Crystal & Space group & Functional & Incompressibility [GPa] & expt. \\
\hline
ZnHgSTe & P4/mmm & MACE-MPA-0 (machine-learned potential) & 55 & - \\
Al3GaY2N6 & P3m1 & DFT-LDA & 220 & - \\
ZnCaO2 & R-3m & MACE-MPA-0 (machine-learned potential) & 135 & - \\
CaF2-type nickel disilicide & - & DFT (PBEsol) & 160 & - \\
Pt10LaNa & P6/mmm & PET-OMat-S (machine-learned potential) & 165 & - \\
Al2PAs & R3m & PET-MAD-S 1.6 (machine-learned potential) & 73 & - \\
SnSi2Ge3 & I-4m2 & MACE-MPA-0 (machine-learned potential) & 64 & - \\
CaF2-type cobalt disilicide & - & PET-MAD-S 1.6 (machine-learned potential) & 165 & CoSi2 (Fm-3m): bulk modulus 158 GPa (298 K, 660 A film on Si(100), from fitted C11 and C12, Brillouin scattering) \\
trimagnesium diphosphide & P-3m1 & DFT (PBEsol) & 64 & - \\
AgCrTe2 & P-3m1 & PET-OMat-S (machine-learned potential) & 57 & - \\
diamond cubic elemental silicon & Fd-3m & DFT-LDA & 96 & bulk modulus 99 GPa (diamond) \\
SiSn & P3m1 & r2SCAN meta-GGA & 64 & - \\